Computed values

- Ca32Ti7MoN32 [P1]: PBEsol shear elastic modulus 45 GPa, E-modulus 117 GPa
- Ag2CdIn2Sn intermetallic [Fmm2]: r2SCAN+rVV10 K0 70 GPa
- AgSn4 intermetallic [Ccce]: r²SCAN net spin moment 0.0 Bohr magnetons per atom
- Sr8Fe8O23 [I4/mmm]: r²SCAN (remark: the magnetic order is undecided) net spin moment 0.4 Bohr magnetons per atom